Calculated properties

| Compound | Symmetry | Case | Method | Remark | Result | observed |
|---|---|---|---|---|---|---|
| monoclinic Al2Ge2O7 | C2/c | (001) surface plane, 13.7-Å-thick slab | r2SCAN+rVV10 | doubtful: it includes the strain energy of another functional's geometry | E_surf 1.57 J/m2 | - |
| γ-P3N5 | Imm2 | - | HSE06@PBE | - | calculated band-gap energy 4.11 eV | P3N5 (amorphous): optical gap = 5.1 eV (film, approximate value) |